{"compound": "monoclinic Ba12Bi9Lu5O42", "space_group": "C2/m, no. 12", "method": "r²SCANh", "mean atomic volume [A^3/atom]": 15.6}
{"compound": "monoclinic CrFeHKO9V2", "space_group": "P2_1/m, no. 11", "method": "DFT-r2SCAN", "remark": "the magnetic order is undecided", "max. atomic moment [Bohr magnetons]": 3.87, "saturation magnetization [T]": 0.12, "energy gain of the FM state over the most stable alternative spin configuration [meV per magnetic atom]": -24}
{"compound": "cubic AlCo7", "space_group": "Im-3m, no. 229", "method": "DFT-r2SCAN", "crystal density [g/cm^3]": 8.13, "decomposition energy ΔEd (compound minus competing phases) [meV per atom]": 12, "energy of cohesion [eV atom⁻¹]": 4.71, "electronic DOS g(EF) [per eV per atom]": 0.67}
{"compound": "tetragonal C8Fe8Lu7Zr", "space_group": "P-4m2, no. 115", "method": "DFT-r2SCAN", "crystal density [g/cm^3]": 8.78, "energy of cohesion [eV atom⁻¹]": 5.92, "electronic DOS g(EF) [per eV per atom]": 0.203}